With r²SCAN on r²SCAN+rVV10 geometries, we obtain for a surface Hf atom (bonded to 6 O, and to O of the adsorbate; 1.9 Å below the adsorbate-free surface's top heavy atom; one of 2 alike) beside the adsorbed product of the step Cr(CO)6 → Cr(CO)5* + CO on OH-terminated m-HfO2(-111) (terminal OH: 2.3 nm⁻², bridging OH: 2.3 nm⁻²) (coverage 0.76 × 10¹⁴ cm⁻²) (remark: the product may have lower forms; less sure, as electrons probably drifted into a level that the hole pulls down) a final-state Bader charge of Hf, including the core-hole charge of 2.79 e.